| Crystal | System | Method | Remark | ⁶⁷Zn quadrupole coupling constant (C_Q) [MHz] | EFG tensor asymmetry |
|---|---|---|---|---|---|
| a-InZnO (In:Zn = 1:3) | Zn atom (neighbours O at 1.93, 1.96, 2.16 and 2.30 Å; H at 1.63 Å; nearest metal Zn at 2.55 Å; 1.63 Å from the defect) at interstitial H (charge -1; as H on metal; nearest metals Zn at 1.6 Å, Zn at 1.8 Å, Zn at 1.8 Å, Zn at 2.5 Å and Zn at 3.3 Å) | LAK on r2SCAN geometries | such values missed their lab check; a learned potential made the glass; usually not the lowest form at this charge; the sign means little, as η is near 1 | 23.2 | 1 |